Calculated properties

Formula; Space group; Theory; net spin moment [μB per atom]
UCo5; R-3m; r2SCAN; 0.82
Ti3In5; Pmmm; r2SCAN; 0.00
Ti4Pd2In5; P2/m; r2SCAN; 0.00
Ta4V2Si3C3; C2/c; r2SCAN; 0.00